Computed values

With PBEsol, we obtain for Pt2Cu [I4/mcm] an energy of formation of 0.11 eV per atom.